| crystal | symmetry | method | result |
|---|---|---|---|
| RbK2HgF6 | P21/c | HSE06 | maximum absolute site-projected moment within Hg spheres 0.37 μ_B; maximum absolute site-projected moment within F spheres 0.17 μ_B |
| LaCoPN | P4/nmm | HSE06 | maximum absolute site-projected moment within Co spheres 0.77 μ_B |
| V3O3(PO4) | R3m | HSE06 | maximum absolute site-projected moment within V spheres 1.52 μ_B |
| Li2MnP2O7 | P21/c | HSE06 | maximum absolute site-projected moment within Mn spheres 4.28 μ_B |